Simulation summary

r2SCAN+rVV10 gives Na3Sr3SbAs2 in P-62m an electric field gradient (EFG) Vzz at sodium nuclei of -0.41 ×10²¹ V/m², a Na-site field-gradient asymmetry parameter of 0.17, a Na quadrupolar coupling magnitude of 1.02 MHz, a highest Na NQR frequency of 0.515 MHz, an electric field gradient (EFG) Vzz at strontium nuclei of 5.76 ×10²¹ V/m² and a Sr-site field-gradient asymmetry parameter of 0.04.
r2SCAN+rVV10 predicts that Sc5Sb4Te in I4/m, no. 87 has an electric field gradient (EFG) Vzz at antimony nuclei of -1.35 ×10²¹ V/m², a Sb-site field-gradient asymmetry parameter of 0.08, a Sb quadrupolar coupling magnitude of 17.8 MHz, a highest Sb NQR frequency of 5.33 MHz, an electric field gradient (EFG) Vzz at tellurium nuclei of -1.44 ×10²¹ V/m² and a Te-site field-gradient asymmetry parameter of 0.00.
r²SCAN predicts that Sc2AgS in Cmcm, no. 63 has an electric field gradient (EFG) Vzz at silver nuclei of -13.6 ×10²¹ V/m², an Ag-site field-gradient asymmetry parameter of 0.24, an electric field gradient (EFG) Vzz at sulfur nuclei of -2.20 ×10²¹ V/m², a S-site field-gradient asymmetry parameter of 0.52, a S quadrupolar coupling magnitude of 3.70 MHz and a highest S NQR frequency of 1.93 MHz.
r²SCAN predicts that La2Mg2Ru in I4/mmm, no. 139 has an electric field gradient (EFG) Vzz at lanthanum nuclei of -6.51 ×10²¹ V/m², a La-site field-gradient asymmetry parameter of 0.00, a La quadrupolar coupling magnitude of 32.4 MHz, a highest La NQR frequency of 6.94 MHz, an electric field gradient (EFG) Vzz at magnesium nuclei of 0.31 ×10²¹ V/m² and a Mg-site field-gradient asymmetry parameter of 0.00.
r²SCAN gives hafnium pyrophosphate in Pnnm, no. 58 an electric field gradient (EFG) Vzz at hafnium nuclei of 2.94 ×10²¹ V/m², a Hf-site field-gradient asymmetry parameter of 0.81, a Hf quadrupolar coupling magnitude of 240 MHz, a highest Hf NQR frequency of 47.7 MHz, an electric field gradient (EFG) Vzz at phosphorus nuclei of 5.34 ×10²¹ V/m² and a P-site field-gradient asymmetry parameter of 0.05.
r²SCAN gives Mn3SnC in Pm-3m an electric field gradient (EFG) Vzz at carbon nuclei of 0.18 ×10²¹ V/m² and a C-site field-gradient asymmetry parameter of 0.00.
r²SCAN gives ZnNb6Te8 in P-3 an electric field gradient (EFG) Vzz at zinc nuclei of 0.63 ×10²¹ V/m², a Zn-site field-gradient asymmetry parameter of 0.00, a Zn quadrupolar coupling magnitude of 1.86 MHz, a highest Zn NQR frequency of 0.559 MHz, an electric field gradient (EFG) Vzz at niobium nuclei of -3.49 ×10²¹ V/m² and a Nb-site field-gradient asymmetry parameter of 0.53.
r2SCAN+U predicts that Co3NbO8 in Cc has an electric field gradient (EFG) Vzz at niobium nuclei of -6.20 ×10²¹ V/m², a Nb-site field-gradient asymmetry parameter of 0.36, a Nb quadrupolar coupling magnitude of 48.0 MHz and a highest Nb NQR frequency of 7.91 MHz.
r2SCAN+U gives LiSrPuCl6 in P-31c, no. 163 an electric field gradient (EFG) Vzz at lithium nuclei of -0.015 ×10²¹ V/m², a Li-site field-gradient asymmetry parameter of 0.22, a Li quadrupolar coupling magnitude of 0.015 MHz, a highest Li NQR frequency of 0.007 MHz, an electric field gradient (EFG) Vzz at strontium nuclei of -0.35 ×10²¹ V/m² and a Sr-site field-gradient asymmetry parameter of 0.15.
r²SCAN predicts that Ba6Ag16N in Im-3m, no. 229 has an electric field gradient (EFG) Vzz at barium nuclei of -7.49 ×10²¹ V/m², a Ba-site field-gradient asymmetry parameter of 0.00, a Ba quadrupolar coupling magnitude of 42.8 MHz, a highest Ba NQR frequency of 21.4 MHz and an electric field gradient (EFG) Vzz at nitrogen nuclei of 0.00 ×10²¹ V/m².
r²SCAN gives CaPd2Zn9 in P6/mmm, no. 191 an electric field gradient (EFG) Vzz at calcium nuclei of 2.43 ×10²¹ V/m², a Ca-site field-gradient asymmetry parameter of 0.00, a Ca quadrupolar coupling magnitude of 2.40 MHz, a highest Ca NQR frequency of 0.514 MHz, an electric field gradient (EFG) Vzz at palladium nuclei of 2.12 ×10²¹ V/m² and a Pd-site field-gradient asymmetry parameter of 0.00.
r²SCAN gives BaMo6Se8 in R-3 an electric field gradient (EFG) Vzz at barium nuclei of -7.26 ×10²¹ V/m², a Ba-site field-gradient asymmetry parameter of 0.00, a Ba quadrupolar coupling magnitude of 41.4 MHz, a highest Ba NQR frequency of 20.7 MHz, an electric field gradient (EFG) Vzz at molybdenum nuclei of -3.17 ×10²¹ V/m² and a Mo-site field-gradient asymmetry parameter of 0.54.